Calculated properties

Task: estimate the rev-vdW-DF2 result for the surface reaction CH3C(O)NCH2* + O* ⟶ CH3C(O)NCH* + OH* on the Ru(0001) slab.
Answer: C-H separation at the saddle point for the dissociating bond 1.51 Å, hydrogen-oxygen distance in the activated complex (bond being formed) 1.27 Å, magnitude of the imaginary vibrational wavenumber at the saddle point, slab kept rigid 1582 cm^-1, total net Bader charge of the adsorbed species in the TS geometry -1.33 e and zero-point energy correction to the forward activation energy -0.17 eV